{"formula": "CsKPb2I6", "sg": "P4/mmm", "xc": "PBEsol", "density [g/cm³]": 4.588, "mean distance to the nearest neighbour [Å]": 3.377, "lattice constant a [Å]": 6.248, "lattice constant c [Å]": 12.50, "mean distance from the K site to its 12 nearest neighbours [Å]": 4.389}
{"formula": "Ga3BAs4", "sg": "P-43m", "xc": "PBE", "density [g/cm³]": 5.099, "mean distance to the nearest neighbour [Å]": 2.288, "lattice constant a [Å]": 5.531, "mean distance from the B site to its 4 nearest neighbours [Å]": 2.175}
{"formula": "K2TaVS6", "sg": "P4/mmm", "xc": "LDA", "density [g/cm³]": 4.061, "mean distance to the nearest neighbour [Å]": 2.510, "lattice constant a [Å]": 4.697, "lattice constant c [Å]": 9.312, "mean distance from the V site to its 6 nearest neighbours [Å]": 2.323}
{"formula": "CsCl-type MnRh", "case": "biaxially strained by +1% in the (001) plane", "xc": "PBEsol", "density [g/cm³]": 9.747, "mean distance to the nearest neighbour [Å]": 2.595, "shortest distance from Rh to its first shell of neighbours [Å]": 2.595, "longest distance from Rh to its first shell of neighbours [Å]": 2.595, "strain normal to the (001) plane [%]": -1.138}
{"formula": "cubic perovskite BaZrO3", "case": "biaxially strained by -1.6% in the (110) plane", "xc": "PBE", "density [g/cm³]": 6.173, "mean distance to the nearest neighbour [Å]": 2.268, "shortest distance from Ba to its first shell of neighbours [Å]": 2.947, "longest distance from Ba to its first shell of neighbours [Å]": 3.028, "strain normal to the (110) plane [%]": 1.079, "experiment": "unstrained BaZrO3 (cubic, Pm-3m): density = 6.26 g/cm³ (theoretical (X-ray) density)"}
{"formula": "RuCo2TiSi8", "sg": "Pmmm", "xc": "r2SCAN", "density [g/cm³]": 4.936, "mean distance to the nearest neighbour [Å]": 2.348, "lattice constant a [Å]": 3.797, "lattice constant b [Å]": 6.571, "lattice constant c [Å]": 6.626, "mean distance from the Ti site to its 8 nearest neighbours [Å]": 2.643}
{"formula": "HfNb2CrC4", "sg": "R3m", "xc": "r2SCAN", "density [g/cm³]": 8.756, "mean distance to the nearest neighbour [Å]": 2.205, "lattice constant a [Å]": 3.174, "lattice constant c [Å]": 30.29, "mean distance from the Cr site to its 6 nearest neighbours [Å]": 2.157}
{"formula": "L12 Fe3Ga", "case": "biaxially strained by +0.75% in the (001) plane", "xc": "PBEsol", "density [g/cm³]": 8.300, "mean distance to the nearest neighbour [Å]": 2.552, "shortest distance from Ga to its first shell of neighbours [Å]": 2.552, "longest distance from Ga to its first shell of neighbours [Å]": 2.578, "strain normal to the (001) plane [%]": -1.268}
{"formula": "Sc2Al2As3N", "sg": "I4/mmm", "xc": "PBEsol", "density [g/cm³]": 4.615, "mean distance to the nearest neighbour [Å]": 2.320, "lattice constant a [Å]": 5.050, "lattice constant c [Å]": 10.80, "mean distance from the Al site to its first shell of neighbours [Å]": 1.893}
{"formula": "ZrNbTa2Si4", "sg": "Pmmm", "xc": "PBEsol", "density [g/cm³]": 8.588, "mean distance to the nearest neighbour [Å]": 2.602, "lattice constant a [Å]": 3.609, "lattice constant b [Å]": 4.664, "lattice constant c [Å]": 7.563, "mean distance from the Ta site to its first shell of neighbours [Å]": 2.797}
{"formula": "YScAl2N4", "sg": "Fmmm", "xc": "PBEsol", "density [g/cm³]": 4.738, "mean distance to the nearest neighbour [Å]": 2.111, "lattice constant a [Å]": 6.281, "lattice constant b [Å]": 8.697, "lattice constant c [Å]": 12.52}
{"formula": "InAlSb2", "sg": "P3m1", "xc": "r2SCAN", "density [g/cm³]": 4.960, "mean distance to the nearest neighbour [Å]": 2.719, "lattice constant a [Å]": 4.486, "lattice constant c [Å]": 7.401, "mean distance from the Sb site to its 4 nearest neighbours [Å]": 2.758}
{"formula": "TiTaAlC", "sg": "P63mc", "xc": "PBEsol", "density [g/cm³]": 8.027, "mean distance to the nearest neighbour [Å]": 2.300}
{"formula": "Ca2CdZnSe4", "sg": "P4/mmm", "xc": "PBE", "density [g/cm³]": 4.883, "mean distance to the nearest neighbour [Å]": 2.897, "lattice constant a [Å]": 5.794, "lattice constant c [Å]": 5.812, "mean distance from the Se site to its 6 nearest neighbours [Å]": 2.900}
{"formula": "In2O3", "sg": "R-3", "xc": "PBEsol", "density [g/cm³]": 6.837, "mean distance to the nearest neighbour [Å]": 2.124, "lattice constant a [Å]": 5.549, "lattice constant c [Å]": 15.17, "mean distance from the In site to its 6 nearest neighbours [Å]": 2.202, "experiment": "In2O3 (cubic, Ia-3): density = 7.117 g/cm³"}
{"formula": "Mg2CdZnO4", "sg": "P3m1", "case": "P3m1 order with 10% unlike pairs", "xc": "r2SCAN", "density [g/cm³]": 4.673, "mean distance to the nearest neighbour [Å]": 1.989, "lattice constant a [Å]": 3.318, "lattice constant c [Å]": 21.65}
{"formula": "InN", "sg": "P-6m2", "xc": "PBE", "density [g/cm³]": 7.877, "mean distance to the nearest neighbour [Å]": 2.391, "lattice constant a [Å]": 3.262, "lattice constant c [Å]": 2.947, "shortest distance from In to another atom [Å]": 2.391, "experiment": "InN (P63mc): density = 6.88 g/cm³"}
{"formula": "BiAsO4", "sg": "Cmmm", "xc": "PBEsol", "density [g/cm³]": 7.502, "mean distance to the nearest neighbour [Å]": 1.934, "lattice constant a [Å]": 6.984, "lattice constant b [Å]": 7.165, "lattice constant c [Å]": 3.078, "mean distance from the As site to its 6 nearest neighbours [Å]": 1.907, "experiment": "BiAsO4 (rooseveltite, monazite type, P21/c): density = 6.86 g/cm³"}
{"formula": "GaSc5N6", "sg": "Cm", "xc": "PBE", "density [g/cm³]": 3.947, "mean distance to the nearest neighbour [Å]": 2.089, "lattice constant a [Å]": 11.16, "lattice constant b [Å]": 3.633, "lattice constant c [Å]": 7.858, "β of the conventional cell [°]": 90.39}
{"formula": "zinc blende SnGe", "xc": "PBEsol", "density [g/cm³]": 5.555, "mean distance to the nearest neighbour [Å]": 2.648, "lattice constant a [Å]": 6.116, "shortest distance from Sn to another atom [Å]": 2.648}
{"formula": "SrFe2ZrO6", "sg": "P4/mmm", "xc": "PBE", "density [g/cm³]": 5.973, "mean distance to the nearest neighbour [Å]": 2.027, "lattice constant a [Å]": 3.769, "lattice constant c [Å]": 7.564, "mean distance from the Zr site to its 12 nearest neighbours [Å]": 2.538}
{"formula": "NbTi2Si6", "sg": "C222", "xc": "PBE", "density [g/cm³]": 4.587, "mean distance to the nearest neighbour [Å]": 2.573, "lattice constant a [Å]": 4.765, "lattice constant b [Å]": 8.224, "lattice constant c [Å]": 6.599, "mean distance from the Ti site to its 10 nearest neighbours [Å]": 2.686}
{"formula": "Ag2CoSb", "sg": "Fm-3m", "xc": "PBE", "remark": "not the ground state", "density [g/cm³]": 9.112, "mean distance to the nearest neighbour [Å]": 2.863, "lattice constant a [Å]": 6.611, "mean distance from the Sb site to its 8 nearest neighbours [Å]": 2.863}
{"formula": "LiAg2Cd", "sg": "Fm-3m", "xc": "PBEsol", "density [g/cm³]": 8.219, "mean distance to the nearest neighbour [Å]": 2.801, "lattice constant a [Å]": 6.470, "mean distance from the Li site to its 8 nearest neighbours [Å]": 2.801}
{"formula": "PtCoAl2", "sg": "Fm-3m", "xc": "PBEsol", "density [g/cm³]": 9.846, "mean distance to the nearest neighbour [Å]": 2.565, "lattice constant a [Å]": 5.923, "mean distance from the Pt site to its 8 nearest neighbours [Å]": 2.565}
{"formula": "LiAg2", "sg": "Fd-3m", "xc": "PBE", "density [g/cm³]": 6.220, "mean distance to the nearest neighbour [Å]": 2.918, "lattice constant a [Å]": 7.806, "mean distance from the Li site to its 16 nearest neighbours [Å]": 3.272}
{"formula": "SrCaTa2O6", "sg": "Amm2", "xc": "PBEsol", "density [g/cm³]": 8.119, "mean distance to the nearest neighbour [Å]": 2.112, "lattice constant a [Å]": 7.441, "lattice constant b [Å]": 3.070, "lattice constant c [Å]": 10.49, "mean distance from the Ta site to its 6 nearest neighbours [Å]": 2.052}
{"formula": "VMo3S6Se2", "sg": "Pm", "xc": "PBE+D3(BJ)", "density [g/cm³]": 5.419, "mean distance to the nearest neighbour [Å]": 2.393, "lattice constant a [Å]": 5.509, "lattice constant b [Å]": 3.180, "lattice constant c [Å]": 12.05, "β of the conventional cell [°]": 90.34}
{"formula": "Fe3Mn4Pt", "sg": "I4/mmm", "xc": "LDA", "density [g/cm³]": 11.50, "mean distance to the nearest neighbour [Å]": 2.407, "lattice constant a [Å]": 3.486, "lattice constant c [Å]": 13.85, "mean distance from the Mn site to its 13 nearest neighbours [Å]": 2.522}
{"formula": "Al2PdAu", "sg": "Fm-3m", "xc": "LDA", "remark": "doubtful", "density [g/cm³]": 10.15}
{"formula": "W3TaSe6Te2", "sg": "Pmm2", "xc": "PBE+D3(BJ)", "density [g/cm³]": 9.466, "mean distance to the nearest neighbour [Å]": 2.577, "lattice constant a [Å]": 3.372, "lattice constant b [Å]": 13.00, "lattice constant c [Å]": 5.848, "mean distance from the Ta site to its 6 nearest neighbours [Å]": 2.636}
{"formula": "CdSnO2", "sg": "P4mm", "xc": "PBE+D3(BJ)", "density [g/cm³]": 6.415, "mean distance to the nearest neighbour [Å]": 2.221, "lattice constant c [Å]": 4.326, "mean distance from the Cd site to its 4 nearest neighbours [Å]": 2.243}